Simulation summary

According to r2SCAN meta-GGA, a sulfur interstitial defect in HfZrN2 (R-3m, rhombohedral) (remark: with one N atom pushed out of its site) has a volume change on inserting one S atom of 23.4 Å3.